DFT results

Within PET-MAD-S 1.6 (machine-learned potential), ordered Mg0.2Cd0.8Se0.4Te0.6 (R3m) is found to have an elastic constant C44 of 11.75 GPa, a Poisson's ratio (Hill average) of 0.345, a longitudinal speed of sound in a polycrystal of 3.355 km/s, a transverse speed of sound in a polycrystal of 1.631 km/s and an elastic Debye temperature of 171.3 K.
ZrAg2In (Fm-3m) was studied in rev-vdW-DF2, where its density of states within about 0.2 eV of the Fermi level equals 0.377 states/eV per atom and its mean Fermi velocity equals 6.424 10⁵ m/s.
Within HSE12s, the (11-20) surface of KCuTe (P63/mmc) (11.0 Å film) (remark: doubtful: it includes the strain energy of another functional's geometry) is found to have a surface energy of 0.3 J/m².
A selenium-for-lead substitution in pyrite-type PbO2 (site fraction 1/8) was studied in DFT-PBEsol, where its substitution energy equals 1.3 eV.
The (001) surface of Sm2S3 (Pnma) (7.5 Å film) was studied in MACE-MPA-0 (machine-learned potential), where its surface energy equals 0.3 J/m².
The (110) surface of CsLiSeO4 (F-43m) (14.4 Å thin film) was studied in DFT (LDA), where its electron affinity equals 3.1 eV.
Within DFT (LDA), NbSn2 (I4/mmm) is found to have a density of states within about 0.2 eV of the Fermi level of 0.395 states/eV per atom and a mean Fermi velocity of 5.726 10⁵ m/s.
Within r2SCAN+SOC, a zinc-for-gallium substitution in Ti4GaC2S (P-6m2) (site fraction 1/4) is found to have a substitution energy of 0.9 eV.
Within DFT-r2SCAN, Al substituting for Co in NbRuCo4 (F-43m) (1 in 16) is found to have a lattice constant a of 6.682 Å, a mean distance from the doped site to its 6 nearest neighbours of 2.394 Å and a change in volume per atom of 0.821 %.
A neutral antimony-site vacancy in GaBPSb (P3m1) (36-atom supercell, elemental reference states) was studied in DFT (LDA) (remark: doubtful: it includes the strain energy of another functional's geometry), where its defect formation energy equals 4.1 eV.
Within PET-OMat-S (machine-learned potential), Ta8Zn (I4/mmm) is found to have an elastic constant C44 of 71.05 GPa and a Poisson's ratio (Hill average) of 0.376.
The (11-20) surface of IrRhZn4Si2 (P-6m2) (8.1 Å film) was studied in HISS (remark: doubtful: it includes the strain energy of another functional's geometry), where its surface energy equals 1.6 J/m².